Simulation summary

When the elementary step Ir(CH2CHCH2)2* → Ir(CH2CHCH2)* + CH2CHCH2* on IrAl(110) with mixed Al/Ir termination is calculated with harmonic transition-state theory on RPBE//rev-vdW-DF2 (remark: a bond is so stretched that an adsorbate may be little more than its pieces; no saddle, and the path may rise further), the log10 of the forward rate coefficient in s⁻¹ at 200 °C is 8.7, the log10 of the forward rate coefficient in s⁻¹ at 300 °C is 9.4 and the log10 of the forward rate coefficient in s⁻¹ at 400 °C is 9.9.
We ran transition-state theory on r²SCAN+rVV10 with RPBE's prefactor on one adsorbed Ti atom on an Ni(111) substrate (remark: this method missed its lab check on barriers; only a scale, as the barrier is under 3 kT) and found that its adatom hop rate per path along the easy diffusion direction at 250 °C is 2.1e+11 s⁻¹ and its adatom hop rate per path along the easy diffusion direction at 400 °C is 3.8e+11 s⁻¹.
We ran BEEF-vdW on rev-vdW-DF2 geometries on an ordered monolayer of the sulfonic acid C18H38O3S (R-SO3H → RSO3* + ½ H2, R = octadecyl) on unmodified ruthenium (0001) (remark: this kind of calculation missed its lab check) and found that its most favourable monolayer density in terms of energy per molecule (of 3.17, 3.97 and 4.54) is 3.97 molecules/nm².
We ran PBEsol ΔSCF on r²SCAN+rVV10 geometries on a surface O atom (bonded to 3 Zn, and to Hf of the adsorbate; level with the adsorbate-free surface's top heavy atom) beside the adsorbed product of the step Hf(NEtMe)4 → Hf(NEtMe)3* + NEtMe* on bare (10-10) facet of hexagonal wurtzite ZnO (adsorption density 0.75 nm⁻²) (remark: its lab check passed, but had no case like this; the product may have lower forms) and found that its binding energy Eb of the oxygen 1s level with respect to the vacuum level of the surface without adsorbates (calibrated to one measured line) is 535.39 eV and its O 1s chemical shift referenced to the substrate's own O 1s line is -0.23 eV.
When initially bare InP(110), after adsorbing 4.1 HBr per nm² (1.47 nm² cell) is calculated with r²SCAN+rVV10, the mean Bader charge per added hydrogen atom bonded to 1 P is -0.43 e and the mean bonded H-P interatomic distance, added H attached to 1 P is 1.414 Å.
We ran DFT (r2SCAN) on titanium diffusing by the vacancy mechanism in W2C (space group P-31m) (on the W sublattice, in a pair with one W vacancy) and found that its titanium Bader net charge in the minimum-energy state is 1.50 e, its m_Ti, lowest-energy state is 0.0 μB, its relaxation volume in the lowest-energy state is -4.0 Å³ and its shortest Ti-C distance in the lowest-energy state is 2.11 Å.
When the etch step (*Ge)2GeF2 + HF(g) → (*Ge)GeF3 + *GeH (HF breaking the Ge-Ge back bond; once the site has reacted with 1 HF) on H-Ge(111) surface with each top Ge atom singly terminated (in-plane cell area of 1.25 nm²) is calculated with HSE06-D3(BJ)//r²SCAN+rVV10 (remark: its k-points omit Γ, so the gap may be too wide), the calculated pre-reaction bandgap of the thin slab with surface states is 1.89 eV, the highest occupied orbital energy of the initial slab on the absolute vacuum scale is -5.39 eV, the lowest unoccupied level of the slab relative to the vacuum level before reaction is -3.50 eV, the calculated band gap of the thin slab at the transition state, including surface states is 1.76 eV and the calculated electronic band gap of the product-adsorbed thin slab, with surface states included is 1.86 eV.
When the reaction HBr* + O* → OH* + Br* on Mo(110) is calculated with harmonic transition-state theory on r²SCAN+rVV10//rev-vdW-DF2 (remark: the same calculation in rev-vdW-DF2 missed its lab check on barriers), the log10 of the forward rate coefficient in s⁻¹ per surface site at 200 °C, for unit coverages of the reactants is 12.2, the log10 of the forward rate coefficient in s⁻¹ per surface site at 300 °C, for unit coverages of the reactants is 12.2, the log10 of the forward rate coefficient in s⁻¹ per surface site at 400 °C, for unit coverages of the reactants is 12.2 and the log10 of the reverse rate constant in s⁻¹ at 300 °C, per site at unit coverages is -0.2.